At the r2SCAN meta-GGA level, Ag2 F9 Mg1 Rb3 (space group P-3m1) shows a distance between the nearest magnesium and fluorine atoms of 1.99 Å, a distance between the nearest silver and fluorine atoms of 2.17 Å and a distance between the nearest rubidium and fluorine atoms of 3.00 Å. According to r2SCAN meta-GGA, BaCaAg17 (space group R3m) has a minimum Ag–Ag interatomic distance of 2.77 Å, a distance between the nearest calcium and silver atoms of 3.34 Å and a distance between the nearest barium and silver atoms of 3.43 Å. At the r²SCAN+U level, Cl5 Fr1 U1 (space group C2/m) shows a distance between the nearest uranium and chlorine atoms of 2.58 Å and a distance between the nearest francium and chlorine atoms of 3.73 Å. At the r²SCAN+U+rVV10 level, C12H18Fe3N4O18 (space group P-1) shows a distance between the nearest hydrogen and oxygen atoms of 0.97 Å, a distance between the nearest hydrogen and carbon atoms of 1.08 Å, a distance between the nearest carbon and oxygen atoms of 1.24 Å, a distance between the nearest nitrogen and carbon atoms of 1.33 Å and a distance between the nearest iron and oxygen atoms of 2.02 Å.